Computed values

compound & case & functional & remark & result \\
\hline
one Pd adatom at the triangular-microfaceted B step of the Cu(111) surface & - & r2SCAN+rVV10 & this method missed its lab check on barriers & E$_{d}$ on the upper terrace (hop mechanism) 0.041 eV; E$_{d}$ for hopping along the lower side of the step edge 0.401 eV; descent saddle-point energy for the hop mechanism, relative to the upper-edge adsorption site 0.769 eV; step-edge (Ehrlich–Schwoebel) barrier for interlayer hopping, descent saddle minus terrace saddle 0.720 eV; descent saddle-point energy for the exchange mechanism, relative to the upper-edge adsorption site 0.098 eV; excess energy of the exchange-descent transition state over the terrace-diffusion transition state 0.048 eV \\
NH$_{2}$/H-terminated AlN(10-10) (one NH$_{2}$ per surface Al, one H per surface N) & reaction N-AlMeCl* + NH2 → N-AlCl(NH2)* + Me (ligand's substitution by a radical; following N-H* + AlMe2Cl → N-AlMeCl* + CH4; the grafted Al is bonded to one N and one NH2 of the surface), 0.93 nm² surface cell & HSE06-D3(BJ)//r2SCAN+rVV10 & not checked against measurements & E$_{rxn}$ (non-interacting reactants to non-interacting products) -1.11 eV; energy change on going from infinitely separated reactants to surface-bound products, before any desorb -1.33 eV; energy of desorption of the volatile reaction product 0.22 eV \\